Computed values

Within transition-state theory on ωB97M-V//r2SCAN+rVV10, the reaction C4H12NSi* + H2 → C4H13NSi + H* at a full inhibitor layer of bis(dimethylamino)dimethylsilane (bound by SiMe2(NMe2)2 + H* → SiC4H12N* + C2H7N; 0.7 per nm²) on methylated a-SiO2 slab modeling SiOCH, bearing 2.8 Si-CH3 groups and 1.4 OH groups per nm² (cell footprint 1.45 nm², gas pressure set to 10 Pa) (remark: r2SCAN+rVV10 missed its lab check on layers' densities and losses; one patch of a glass that a learned potential made; the slab may have a lower form) is found to have an Arrhenius activation energy E_a with the adsorbed state as initial state, T = 250 °C of 2.70 eV, a log10 of the surface reaction rate constant relative to the adsorbed state, k in s⁻¹, T = 250 °C of -16.4, a log10 of the backward rate constant (s⁻¹) at 250 °C of -2.6, an E_a for desorption of the gaseous product (Arrhenius, 250 °C) of 0.47 eV, a common logarithm of k_des in s⁻¹ for the volatile product at 250 °C of 12.7 and a log10 of the reaction probability per surface collision at 250 °C of -29.0.